compound & space group & system & method & calculated energy gap [eV] & experiment \\
\hline
CaI₂ & - & nanosheet, in the PbI₂ lattice & HSE06@PBE & 5.25 & - \\
GaIn₆P₇ & R3m, no. 160 & - & PBEsol & 0.46 & - \\
Zn2SSe & P3m1 & - & HSE06@PBE & 2.57 & - \\
PbO & Pmn2₁, no. 31 & biaxially strained by +1.6% in the (010) plane & LDA & 1.66 & unstrained PbO (α, P4/nmm): band gap = 1.96 eV (direct) \\